DFT results

compound; case; method; remark; result
anatase TiO2(001) hydroxylated to 4.7 terminal OH groups/nm²; "surface Ti atom (bonded to 6 O; 1.4 Å below the adsorbate-free surface's top heavy atom; one of 2 alike) beside intact adsorbed butanal, coverage 0.78 per nm²"; r²SCAN ΔSCF on r²SCAN+rVV10 geometries; "the real surface's full reconstruction is left out; its calibration, in a metal, may not carry over; at best metastable, as a reacted form is lower; a bond of the surface opens; less sure for a transition metal in a compound"; Ti 2p3/2 binding energy (referenced to the vacuum level of the adsorbate-free surface, calibrated to one measured line) 463.59 eV
β-SiC; Fe_Si, net spin 2 μB at charge +2 and 1 μB at charge +1; DD-r²SCAN; "the spin is unsure; such values missed their lab check"; luminescence band width at 0 K for capture of an electron by the defect with charge +2 0.30 eV